Simulation summary

| Compound | System | Method | Remark | Core-level Mo 3d5/2 binding energy (from the Fermi level, calibrated to one measured line) [eV] | Core-level Mo 3d5/2 binding-energy shift (relative to the substrate's own line) [eV] | Initial-state part of the Mo 3d5/2 shift (relative to the substrate's own line) [eV] | Final-state (screening) part of the Mo 3d5/2 shift (relative to the substrate's own line) [eV] |
|---|---|---|---|---|---|---|---|
| bare Mo(110) | surface Mo atom (bonded to 10 Mo, and to 2 O of the adsorbate; 0.1 Å above the adsorbate-free surface's top heavy atom; one of 2 alike) beside reacted RuO4 (split into ORu (on Mo) and 3 × O (on Mo)), coverage 0.89 per nm² | r2SCAN ΔSCF on r2SCAN+rVV10 geometries | its lab check passed, but had no case like this; other products may be lower | 228.16 | 0.26 | 0.39 | -0.13 |